DFT results

With optB86b-vdW, we obtain for Co3Pt2Ni (P3m1) a density of states within about 0.2 eV of the Fermi level of 1.070 states/eV per atom, a spin polarisation near the Fermi level of -66.32 % and a largest spin moment on one atom of 1.876 μB.

With SOGGA, we obtain for MgFeIr₂ (Fm3̄m) a density of states within about 0.2 eV of the Fermi level of 0.515 states/eV per atom, a mean Fermi velocity of 3.994 10⁵ m/s, a spin polarisation near the Fermi level of 71.56 % and a largest spin moment on one atom of 3.091 μB.

Calculations on ZrS₂ (zirconium disulfide) (P6₃/mmc) with DFT-LDA yield a density of states within about 0.2 eV of the Fermi level of 0.283 states/eV per atom.

Calculations on InAl2N2As (P3m1) with DFT (PBEsol) yield a density of states within about 0.2 eV of the Fermi level of 0.146 states/eV per atom.